{"formula": "CdI2", "case": "2D slab", "xc": "WC", "me* [m₀]": 0.48}
{"formula": "BaPbSn2O6", "sg": "No. 25", "case": "(010) plane strained biaxially by -4.5%", "xc": "TPSS", "me* [m₀]": 0.28}
{"formula": "NbVO5", "sg": "No. 129", "case": "uniaxial strain ε = +1% along [001]", "xc": "r2SCAN", "remark": "doubtful", "me* [m₀]": 0.98}
{"formula": "Ca4H6BrCl", "sg": "No. 12", "case": "uniaxial strain ε = -1.5% along [010]", "xc": "PBEsol", "remark": "doubtful", "me* [m₀]": 0.57}
{"formula": "Sc3Ga2N5", "sg": "No. 119", "case": "(001) plane strained biaxially by -2.4%", "xc": "PBEsol", "me* [m₀]": 0.86}
{"formula": "Cd2Ti2SnO8", "sg": "No. 12", "xc": "r2SCAN", "me* [m₀]": 0.64}
{"formula": "Bi2TeO6", "sg": "No. 64", "xc": "SG4", "me* [m₀]": 0.45}
{"formula": "CBrN", "sg": "No. 59", "case": "at 1.5 GPa", "xc": "LAK", "me* [m₀]": 0.77}
{"formula": "C2Cl2FNS", "sg": "P212121", "case": "+3.6% biaxial strain in the (001) plane", "xc": "rVV10", "me* [m₀]": 2.78}
{"formula": "In2GaAl2N5", "sg": "No. 119", "xc": "optB88-vdW", "me* [m₀]": 0.15}
{"formula": "Ba2GaO3Br", "sg": "No. 129", "case": "at 9 GPa", "xc": "r2SCAN", "me* [m₀]": 0.41}
{"formula": "Pb2SnS3", "sg": "No. 38", "case": "uniaxial strain ε = -0.5% along [001]", "xc": "r²SCAN+rVV10", "me* [m₀]": 0.24}